interstitial H near the monoclinic HfO2(001)/amorphous SiO2 interface, site in a-SiO2 at 3.4 Å from interface no. 2, bound to 1 O in the +1 state and to 1 Si in the -1 state
functional: r²SCAN
remark: one site in one model; its depth differs with its charge; the same calculation in HSE06 missed its lab check
Et − EV (+1/-1, m-HfO2): 3.25 eV